[PBE+D3(BJ)] HfSeTe in P3m1: near-Fermi-level density of states (DOS, window half-width ≈ 0.4 eV) = 0.207 states/eV per atom
[GFN1-xTB (tight binding)] Ti₃CN₂ in C2/m, #12, -1% biaxial strain in the (001) plane: ΔE vs. the undeformed cell = 2.350 meV per atom, avg. in-plane stress (+ = tension) = -4.536 GPa